PET-OMat-S (machine-learned potential) gives Cs2CaZn2Te4 (C2/m) a bulk modulus of 18 GPa.

PET-OMat-S (machine-learned potential) gives InHg2CsTe4 (I222, #23) a bulk modulus of 9 GPa.